{"formula": "(001) slab in vacuum with 6 cation layers cleaved from bulk θ-Al₂O₃ (space group C2/m)", "case": "planes indexed in a 11.8 × 2.9 × 5.6 Å lattice, (2×1) surface mesh, loading of 1 NH₃/34 Å² on each face", "xc": "r2SCAN+rVV10", "remark": "not checked against measurements", "mean surface M–(μ_2-NH₂) distance [Å]": 1.97, "mean net Bader charge of NH₂ bridging 2 cations at the surface [e]": -0.80, "average surface M–O_2c bond length [Å]": 1.80, "average Bader charge of surface O_2c [e]": -1.59, "average surface M–O_3c bond length [Å]": 1.84, "average Bader charge of surface O_3c [e]": -1.66}
{"formula": "unsupported 5-cation-layer (111) slab cleaved from ferroelectric o-ZrO₂ (Pca21)", "case": "P along c, adsorption of 1 NH₂⁻ on the P+ surface and 1 H⁺ on the P− surface per 46 Å²", "xc": "r2SCAN+rVV10", "remark": "not checked against measurements", "average bond length of NH₂ coordinated to 2 cations on the positively polarized surface [Å]": 2.33, "mean q_Bader of NH₂ bound to 2 cations (P+ surface) [e]": -0.61, "mean M–(μ_2-O) bond distance on the face with positive bound charge [Å]": 2.02, "average Bader charge of 2-fold coordinated O on the positive polar surface [e]": -1.28, "mean M–(μ_3-O) bond distance on the face with positive bound charge [Å]": 2.19, "average Bader charge of 3-fold coordinated O on the positive polar surface [e]": -1.33}
{"formula": "free-standing TiO₂ in the rutile structure (P42/mnm, (110) slab, thickness = 4 cation layers)", "case": "1:1 replacement of oxygen by NH, 2 per side in a 38 Å² (2×1) cell", "xc": "r2SCAN+rVV10", "remark": "not checked against measurements", "mean surface M–(μ_2-NH₂) distance [Å]": 2.10, "mean net Bader charge of NH₂ bridging 2 cations at the surface [e]": -0.53, "average surface M–O_2c bond length [Å]": 1.82, "average Bader charge of surface O_2c [e]": -1.03, "average surface M–O_3c bond length [Å]": 1.98, "average Bader charge of surface O_3c [e]": -1.22}
{"formula": "unsupported 8-cation-layer (011) slab cleaved from ferroelectric o-Hf₀.₅Zr₀.₅O₂ (Pca21)", "case": "P ∥ c, alternating Hf/Zr planes, 3 NH₃(ads)/37 Å² on each face", "xc": "r2SCAN+rVV10", "remark": "not checked against measurements", "average bond length of NH₂ coordinated to 2 cations on the positively polarized surface [Å]": 2.31, "mean q_Bader of NH₂ bound to 2 cations (P+ surface) [e]": -0.64, "mean Bader charge of NH3 bound to no cations (at the polarization's positive face) [e]": 0.01, "average cation–NH₃ bond length for 1-fold coordinated NH₃ on the positive polar surface [Å]": 2.39, "mean atoms-in-molecules (AIM) charge of NH₃ linked to 1 cation on the positively poled face [e]": 0.05, "mean M–(μ_3-O) bond distance on the face with positive bound charge [Å]": 2.11}
{"formula": "isolated slab with 8 metal-atom layers built from bulk P21/c HfO₂ in the (011) orientation", "case": "after adsorption of 1 NH₃ per 37 Å² on each of the two surfaces", "xc": "r2SCAN+rVV10", "remark": "not checked against measurements", "mean surface M–(μ_2-NH₂) distance [Å]": 2.28, "mean net Bader charge of NH₂ bridging 2 cations at the surface [e]": -0.59, "average surface M–O_3c bond length [Å]": 2.10, "average Bader charge of surface O_3c [e]": -1.31, "mean OH–cation bond distance for surface OH with 1 cation neighbour [Å]": 1.95, "mean Bader charge of surface μ_1-OH [e]": -0.66}